Calculated properties

crystal; symmetry; system; method; remark; result
H2MgMoO5; P-1, #2; ε_[001] = -1%, uniaxial; MACE-MPA-0+D3(BJ) (machine-learned potential); -; "total energy per atom referenced to zero strain 0.310 meV/atom; applied uniaxial stress (σ > 0 for tension) -0.821 GPa"
SnSiGe2; Cm; +2% biaxial strain in the (001) plane, other dimensions held; WC; -; "total energy per atom referenced to zero strain 9.162 meV/atom; ⟨σ∥⟩ (tension positive) 2.787 GPa"
defect chalcopyrite Al2CdTe4; -; (001) in-plane biaxial strain of +1.5%; PET-OMat-S (machine-learned potential); -; "total energy per atom referenced to zero strain 1.609 meV/atom; ⟨σ∥⟩ (tension positive) 0.486 GPa"
ordered SnGe0.5Si1.5N4; Pm, #6; -3% (001) biaxial strain, out-of-plane dimension fixed; SevenNet-l3i5 (machine-learned potential); -; "total energy per atom referenced to zero strain 27.90 meV/atom; ⟨σ∥⟩ (tension positive) -11.88 GPa"
calcium fluoride (CaF2); Fm-3m, #225; +2% (001) biaxial strain, out-of-plane dimension fixed; PBE; doubtful; total energy per atom referenced to zero strain 5.326 meV/atom
Co3IrSi4; R3, #146; [0001], [1-100] shear strain component = +1.5%; MACE-MPA-0 (machine-learned potential); -; "total energy per atom referenced to zero strain 0.943 meV/atom; tangential stress 1.761 GPa"
ordered Mg0.5Zn0.5SiO3; Cm, #8; +2% uniaxial deformation along [010], cell otherwise fixed; PET-OMat-S (machine-learned potential); -; "total energy per atom referenced to zero strain 4.422 meV/atom; applied uniaxial stress (σ > 0 for tension) 6.496 GPa"
alpha-Ti; P63/mmc; -1.6% biaxial strain in the (0001) plane; GFN1-xTB (tight binding); -; "total energy per atom referenced to zero strain 7.472 meV/atom; ⟨σ∥⟩ (tension positive) -4.551 GPa"
Al2NP; P3m1, #156; (10-10) in-plane biaxial strain of -1.5%; MACE-MPA-0 (machine-learned potential); -; "total energy per atom referenced to zero strain 4.722 meV/atom; ⟨σ∥⟩ (tension positive) -3.333 GPa"
ordered Si0.5Ge0.2Sn0.3; R3m, #160; (0001) in-plane biaxial strain of -3%; GFN1-xTB (tight binding); -; "total energy per atom referenced to zero strain 13.33 meV/atom; ⟨σ∥⟩ (tension positive) -2.193 GPa"
Cs2Tl2I3Cl3; R3m; -0.5% biaxial strain in the (0001) plane; SevenNet-l3i5 (machine-learned potential); -; "total energy per atom referenced to zero strain 0.124 meV/atom; ⟨σ∥⟩ (tension positive) -0.086 GPa"
Ag2PbSe4Sn; I-4, #82; [110], [001] shear strain component = +2.25%; PBE; -; "total energy per atom referenced to zero strain 0.012 meV/atom; tangential stress 0.008 GPa"
benitoite (BaO9Si3Ti); -; +1% (10-10) biaxial strain, out-of-plane dimension fixed; rigid-ion Morse (force field); -; "total energy per atom referenced to zero strain 2.320 meV/atom; ⟨σ∥⟩ (tension positive) 2.634 GPa"
GeN2OSi; Cc, #9; (100) in-plane biaxial strain of +1.5%; PBE; -; "total energy per atom referenced to zero strain 4.089 meV/atom; ⟨σ∥⟩ (tension positive) 3.552 GPa"
Al3AsP2; P3m1, #156; (0001) in-plane biaxial strain of -2.4%; PBEsol; -; "total energy per atom referenced to zero strain 14.22 meV/atom; ⟨σ∥⟩ (tension positive) -4.538 GPa"
ordered Mo5Ge1.5Si1.5; Fmm2, #42; ε_[100] = -0.8%, uniaxial; MACE-MPA-0 (machine-learned potential); -; "total energy per atom referenced to zero strain 0.777 meV/atom; applied uniaxial stress (σ > 0 for tension) -2.170 GPa"
Bi2GeTe4; R3m, #160; +3% (0001) biaxial strain, out-of-plane dimension fixed; rVV10; doubtful; total energy per atom referenced to zero strain 15.56 meV/atom
ordered ZnTe0.5Se0.5; P-4m2, #115; (100) in-plane biaxial strain of -0.5%; Stillinger-Weber (force field); -; "total energy per atom referenced to zero strain 0.522 meV/atom; ⟨σ∥⟩ (tension positive) -0.644 GPa"
cubic dititanium carbide; -; (001) in-plane biaxial strain of +3%; GFN1-xTB (tight binding); -; "total energy per atom referenced to zero strain 19.05 meV/atom; ⟨σ∥⟩ (tension positive) 7.040 GPa"
CGeSi2; Cm, #8; [010], [001] shear strain component = +1.2%; PET-OMAD-S (machine-learned potential); -; "total energy per atom referenced to zero strain 0.625 meV/atom; tangential stress 1.064 GPa"
ordered In0.5Ga0.5N; P-4m2, #115; [110], [001] shear strain component = +1.8%; PET-OMat-S (machine-learned potential); -; "total energy per atom referenced to zero strain 1.437 meV/atom; tangential stress 1.858 GPa"
ordered BaZr0.5Ti0.5O3; P4/mmm, #123; ε_[001] = +1.6%, uniaxial; PBE; -; "total energy per atom referenced to zero strain 2.469 meV/atom; applied uniaxial stress (σ > 0 for tension) 3.526 GPa"
ordered Si0.125Ge0.875; Amm2, #38; +2% uniaxial deformation along [010], cell otherwise fixed; r²SCAN; -; "total energy per atom referenced to zero strain 4.446 meV/atom; applied uniaxial stress (σ > 0 for tension) 3.005 GPa"
Bi3InTe3; R3m, #160; (0001) in-plane biaxial strain of +3%; optB88-vdW; -; "total energy per atom referenced to zero strain 5.034 meV/atom; ⟨σ∥⟩ (tension positive) 0.816 GPa"
ordered Hf0.375Ti0.625N; Pmmm, #47; ε_[100] = +0.8%, uniaxial; PET-OMAD-S (machine-learned potential); -; "total energy per atom referenced to zero strain 1.066 meV/atom; applied uniaxial stress (σ > 0 for tension) 4.133 GPa"
SnGe4Si; Imm2; +2% biaxial strain in the (001) plane; SevenNet-l3i5 (machine-learned potential); -; "total energy per atom referenced to zero strain 5.511 meV/atom; ⟨σ∥⟩ (tension positive) 1.741 GPa"
cubic BaSnO3; Pm-3m; +1% uniaxial strain along [001]; PBEsol; -; "total energy per atom referenced to zero strain 0.937 meV/atom; applied uniaxial stress (σ > 0 for tension) 2.339 GPa"
carbon (C); -; atomically thin sheet, in-plane εxx = εyy = +1.5%; rVV10; -; "total energy per atom referenced to zero strain 14.49 meV/atom; average in-plane stress (tensile positive) 5.693 N/m"
InNPSc; P3m1, #156; (0001) in-plane biaxial strain of +2.25%; PBE; -; "total energy per atom referenced to zero strain 9.827 meV/atom; ⟨σ∥⟩ (tension positive) 3.507 GPa"
Bi2O6Zn; Pmn21, #31; ε_[010] = -2.4%, uniaxial; MACE-MPA-0 (machine-learned potential); -; "total energy per atom referenced to zero strain 2.165 meV/atom; applied uniaxial stress (σ > 0 for tension) -2.072 GPa"
rock-salt SnTe; Fm-3m; -1% biaxial strain in the (001) plane; PBE; -; "total energy per atom referenced to zero strain 2.517 meV/atom; ⟨σ∥⟩ (tension positive) -1.201 GPa"
O6Si2Sn; C222, #21; (001) in-plane biaxial strain of -0.8%; rigid-ion Morse (force field); -; "total energy per atom referenced to zero strain 0.644 meV/atom; ⟨σ∥⟩ (tension positive) -0.771 GPa"